LiMgSiS (space group R-3m)
functional: r²SCAN
bulk modulus: 55 GPa

Na₁₈LiSr₂Mg₁₉RhBi₁₉ (space group P1)
functional: r2SCAN+rVV10
bulk modulus: 28 GPa

beta-vanadium pentoxide (space group P2₁/m)
functional: r2SCAN+U+rVV10
bulk modulus: 88 GPa
expt.: V2O5 (Pmmn): bulk modulus 50 GPa

Cs₂Ge₂Si₂O₉ (space group P3̄)
functional: r²SCAN
bulk modulus: 37 GPa

Cs₂TeSe₃ (space group P2₁/c)
functional: r2SCAN+rVV10
bulk modulus: 12 GPa

Y₂Si₃O₃N₄ (space group P2₁)
functional: r²SCAN
bulk modulus: 170 GPa

WO2 (space group Pna21)
functional: r2SCAN+U
bulk modulus: 250 GPa

BaZr₂Si₈N₁₄ (space group P3m1)
functional: r²SCAN
bulk modulus: 212 GPa

K₁₉BaO(CN₂)₈F₃ (space group Cm)
functional: r2SCAN+rVV10
bulk modulus: 37 GPa

Ga₇Ge₉Te₈ (space group R3m)
functional: LDA
bulk modulus: 36 GPa

La₄RhTe₃ (space group P2/c)
functional: r2SCAN+rVV10
bulk modulus: 52 GPa

LaPdZn (space group Pnma)
functional: r²SCAN
bulk modulus: 78 GPa